{"compound": "lithium titanium vanadium fluoride LiTiV2F15", "space_group": "P2_1", "method": "r²SCAN+U+rVV10", "formation enthalpy [eV/atom]": -3.0}
{"compound": "lutetium niobium oxide Lu8Nb8O31", "space_group": "P1", "method": "r²SCAN", "magnetic moment [μB/atom]": 0.0}
{"compound": "Au-Hg compound AuHg2", "space_group": "P6_3/mmc", "system": "(11-20) facet", "method": "r²SCAN+rVV10", "remark": "perhaps lowered by a distortion", "specific surface energy [J/m2]": 0.4}
{"compound": "V-Fe-Co compound VFe3Co4", "space_group": "R-3m", "method": "r²SCAN, from the Fermi surface", "mean intraband plasma frequency [eV]": 3.41}
{"compound": "Na2SrTeI2", "space_group": "P4/nmm", "method": "r²SCAN+rVV10", "smallest energy separation to the next band among states near the valence band maximum [eV]": 0.00, "hole effective mass in the lightest direction [m0]": 0.47, "depth of the highest opposite-spin valence state below the valence band maximum [eV]": 0.00, "separation ΔE between the top valence band and the next lower band at the hole band edge [eV]": 0.00}
{"compound": "strontium tungsten nitride Sr3WN4", "space_group": "P-42_1c", "method": "G₀W₀@r²SCAN (with r²SCAN's spin-orbit coupling added)", "calculated G0W0+SOC direct band gap [eV]": 3.60, "calculated offset of the smallest direct gap above the band gap in G0W0 with SOC [eV]": 0.12}
{"compound": "B4O3N2", "space_group": "Cmcm", "system": "start: r²SCAN", "method": "G₀W₀@r²SCAN", "lowest direct QP gap from one-shot GW starting from r2SCAN [eV]": 7.86, "difference between the direct and fundamental band gaps (G0W0 from r2SCAN) [eV]": 0.07}
{"compound": "hübnerite (MnWO4)", "method": "r²SCAN", "OER overpotential [V]": 0.59, "reaction Gibbs energy ΔG of the OH-to-O step [eV]": 1.82, "free energy of adsorption ΔG_ads of OH [eV]": 0.78, "abs(ΔG_O* − ΔG_OH* − 1.6 eV) [eV]": 0.22}
{"compound": "scandium nickel silicide Sc4Ni5Si", "space_group": "P4/m", "method": "r²SCAN", "density [g/cm^3]": 5.70, "energy relative to competing phases [meV per atom]": 148, "cohesion energy [eV/atom]": 4.88, "D(E_F) [per eV per atom]": 0.69}
{"compound": "2H delafossite AuAlO2", "method": "HSE06 with spin-orbit coupling", "E_g,dir − E_g (HSE06+SOC) [eV]": 0.58, "HSE06 band gap reduction due to spin-orbit coupling [eV]": 0.07}
{"compound": "cadmium tin telluride Cd14SnTe16", "space_group": "I-42m", "method": "r²SCAN+rVV10", "density [g/cm^3]": 5.69, "energy relative to competing phases [meV per atom]": 90, "cohesion energy [eV/atom]": 2.40}
{"compound": "BaMgSe2", "space_group": "Pnma", "method": "r²SCAN+rVV10", "magnetic moment [μB/atom]": 0.0}